DFT results

compound	space group	functional	remark	result
ordered ZnS0.25Te0.75	P3m1	PET-OMat-S (machine-learned potential)	-	elastic constant C44 18.44 GPa; ν_VRH 0.294; polycrystalline longitudinal sound velocity 3.801 km s⁻¹; polycrystalline transverse sound velocity 2.053 km s⁻¹; Debye temperature from elastic constants 226.8 K
TiCrAlC	P-3m1	PET-OMat-S (machine-learned potential)	-	elastic constant C44 119.1 GPa; ν_VRH 0.195; polycrystalline longitudinal sound velocity 7.903 km s⁻¹; polycrystalline transverse sound velocity 4.866 km s⁻¹; Debye temperature from elastic constants 688.1 K
MnCr2PbSe6	R3	MACE-MPA-0 (machine-learned potential)	-	elastic constant C44 24.06 GPa; ν_VRH 0.324; polycrystalline longitudinal sound velocity 3.638 km s⁻¹; polycrystalline transverse sound velocity 1.856 km s⁻¹; Debye temperature from elastic constants 218.3 K
MnPtTe	R3m	SevenNet-0 (machine-learned potential)	-	elastic constant C44 6.38 GPa; highest Gamma-point phonon wavenumber of the calculated cell 158.5 1/cm; ν_VRH 0.475; polycrystalline longitudinal sound velocity 3.217 km s⁻¹; polycrystalline transverse sound velocity 0.702 km s⁻¹; Debye temperature from elastic constants 86.72 K
ZnAl4As4S	R3m	MACE-MPA-0 (machine-learned potential)	-	elastic constant C44 29.69 GPa; ν_VRH 0.312; polycrystalline longitudinal sound velocity 5.768 km s⁻¹; polycrystalline transverse sound velocity 3.015 km s⁻¹; Debye temperature from elastic constants 354.0 K
TaHf7N4	P3m1	MACE-MPA-0 (machine-learned potential)	-	elastic constant C44 75.29 GPa; ν_VRH 0.293; polycrystalline longitudinal sound velocity 4.969 km s⁻¹; polycrystalline transverse sound velocity 2.690 km s⁻¹; Debye temperature from elastic constants 360.3 K
K3SF	Pm-3m	r2SCAN meta-GGA	-	elastic constant C44 11.04 GPa; ν_VRH 0.256; polycrystalline longitudinal sound velocity 4.753 km s⁻¹; polycrystalline transverse sound velocity 2.724 km s⁻¹; Debye temperature from elastic constants 307.0 K
Ta4Sb2AsP	P-3m1	SevenNet-0 (machine-learned potential)	-	elastic constant C44 56.61 GPa; ν_VRH 0.434
HfNi6Sb	P4/mmm	SevenNet-l3i5 (machine-learned potential)	-	elastic constant C44 75.83 GPa; ν_VRH 0.354; polycrystalline longitudinal sound velocity 5.072 km s⁻¹; polycrystalline transverse sound velocity 2.413 km s⁻¹; Debye temperature from elastic constants 344.9 K
Au4Cu3Zn	I4/mmm	MACE-MPA-0 (machine-learned potential)	-	elastic constant C44 59.73 GPa; ν_VRH 0.399; polycrystalline longitudinal sound velocity 3.391 km s⁻¹; polycrystalline transverse sound velocity 1.388 km s⁻¹; Debye temperature from elastic constants 188.4 K
VMnCoGe	P4mm	MACE-MPA-0 (machine-learned potential)	-	elastic constant C44 95.71 GPa; ν_VRH 0.320; polycrystalline longitudinal sound velocity 5.563 km s⁻¹; polycrystalline transverse sound velocity 2.862 km s⁻¹; Debye temperature from elastic constants 417.4 K
CsAgC2	P4_2/mmc	PET-OMAD-S (machine-learned potential)	-	elastic constant C44 1.43 GPa; ν_VRH 0.328
trinickel boride	I-42m	MACE-MPA-0 (machine-learned potential)	-	elastic constant C44 85.02 GPa; ν_VRH 0.348; polycrystalline longitudinal sound velocity 6.435 km s⁻¹; polycrystalline transverse sound velocity 3.108 km s⁻¹; Debye temperature from elastic constants 494.0 K
CaAgTeI	R-3m	PET-MAD-S 1.6+D3(BJ) (machine-learned potential)	-	elastic constant C44 7.56 GPa; ν_VRH 0.310
ordered CdS0.25Se0.5Te0.25	R3m	PET-MAD-S 1.6 (machine-learned potential)	-	elastic constant C44 13.61 GPa; ν_VRH 0.351; polycrystalline longitudinal sound velocity 3.520 km s⁻¹; polycrystalline transverse sound velocity 1.688 km s⁻¹; Debye temperature from elastic constants 183.0 K
Co2PtNi	P4/mmm	PET-OMat-S (machine-learned potential)	-	elastic constant C44 130.4 GPa; ν_VRH 0.267; polycrystalline longitudinal sound velocity 4.996 km s⁻¹; polycrystalline transverse sound velocity 2.819 km s⁻¹; Debye temperature from elastic constants 405.7 K
LaCaPS	R-3m	PET-MAD-S 1.6 (machine-learned potential)	-	elastic constant C44 36.44 GPa; ν_VRH 0.364; polycrystalline longitudinal sound velocity 4.412 km s⁻¹; polycrystalline transverse sound velocity 2.038 km s⁻¹; Debye temperature from elastic constants 226.8 K
Co2TiCu2	R-3m	SevenNet-0 (machine-learned potential)	-	elastic constant C44 31.35 GPa; ν_VRH 0.421; polycrystalline longitudinal sound velocity 3.990 km s⁻¹; polycrystalline transverse sound velocity 1.476 km s⁻¹; Debye temperature from elastic constants 215.3 K
Ba2Ca2As2O	I4/mmm	MACE-MPA-0 (machine-learned potential)	-	elastic constant C44 22.52 GPa; ν_VRH 0.209; polycrystalline longitudinal sound velocity 4.161 km s⁻¹; polycrystalline transverse sound velocity 2.524 km s⁻¹; Debye temperature from elastic constants 274.5 K
WCo4NiSi9	R3m	MACE-MPA-0 (machine-learned potential)	-	elastic constant C44 69.37 GPa; ν_VRH 0.333; polycrystalline longitudinal sound velocity 6.746 km s⁻¹; polycrystalline transverse sound velocity 3.375 km s⁻¹; Debye temperature from elastic constants 474.9 K
CaGeSe2	Fd-3m	vdW-DF3-opt2	-	elastic constant C44 23.96 GPa; ν_VRH 0.235; polycrystalline longitudinal sound velocity 4.725 km s⁻¹; polycrystalline transverse sound velocity 2.780 km s⁻¹; Debye temperature from elastic constants 316.6 K
SrAg2S2	I4/mmm	PET-OMAD-S (machine-learned potential)	-	elastic constant C44 10.97 GPa; ν_VRH 0.358; polycrystalline longitudinal sound velocity 4.057 km s⁻¹; polycrystalline transverse sound velocity 1.910 km s⁻¹; Debye temperature from elastic constants 233.9 K
Mg2ZrAu	I4/mmm	PET-OMat-S (machine-learned potential)	-	elastic constant C44 38.53 GPa; ν_VRH 0.327; polycrystalline longitudinal sound velocity 4.131 km s⁻¹; polycrystalline transverse sound velocity 2.095 km s⁻¹; Debye temperature from elastic constants 256.3 K
neptunium hexaboride	P4/mmm	DFT (PBEsol)	-	elastic constant C44 54.64 GPa; highest spin moment of any atom 3.606 μ_B; ν_VRH 0.265; polycrystalline longitudinal sound velocity 6.491 km s⁻¹; polycrystalline transverse sound velocity 3.669 km s⁻¹; Debye temperature from elastic constants 573.2 K
KBiHf2O6	R3	PET-MAD-S 1.6 (machine-learned potential)	-	elastic constant C44 74.40 GPa; ν_VRH 0.234; polycrystalline longitudinal sound velocity 5.054 km s⁻¹; polycrystalline transverse sound velocity 2.978 km s⁻¹; Debye temperature from elastic constants 407.4 K
Cd5Hg2S7	R3m	Stillinger-Weber (force field)	-	elastic constant C44 32.86 GPa; ν_VRH 0.260; polycrystalline longitudinal sound velocity 4.434 km s⁻¹; polycrystalline transverse sound velocity 2.524 km s⁻¹; Debye temperature from elastic constants 285.9 K
Zr3Pt3Ge2Si	P-62m	MACE-MPA-0 (machine-learned potential)	-	elastic constant C44 97.31 GPa; ν_VRH 0.315; polycrystalline longitudinal sound velocity 4.799 km s⁻¹; polycrystalline transverse sound velocity 2.496 km s⁻¹; Debye temperature from elastic constants 322.5 K
Mg3Cu2Hg2P4	P-3m1	PET-OMat-S (machine-learned potential)	-	elastic constant C44 9.75 GPa; ν_VRH 0.406; polycrystalline longitudinal sound velocity 3.878 km s⁻¹; polycrystalline transverse sound velocity 1.545 km s⁻¹; Debye temperature from elastic constants 198.7 K
VCo6Ge6	P6/mmm	PET-OMat-S (machine-learned potential)	-	elastic constant C44 86.39 GPa; ν_VRH 0.267; polycrystalline longitudinal sound velocity 5.959 km s⁻¹; polycrystalline transverse sound velocity 3.361 km s⁻¹; Debye temperature from elastic constants 474.6 K
WPtSe2Te2	P-3m1	r²SCAN+rVV10	doubtful: differences from other cells or methods may come from unequal k-meshes, smearings or other settings	elastic constant C44 14.27 GPa
Ti3Cu2Ga3	P-62m	MACE-MPA-0 (machine-learned potential)	-	elastic constant C44 78.26 GPa; ν_VRH 0.299; polycrystalline longitudinal sound velocity 5.241 km s⁻¹; polycrystalline transverse sound velocity 2.808 km s⁻¹; Debye temperature from elastic constants 377.9 K
La3ZrIr2Rh2	P4mm	PET-OMAD-S (machine-learned potential)	-	elastic constant C44 7.14 GPa; ν_VRH 0.468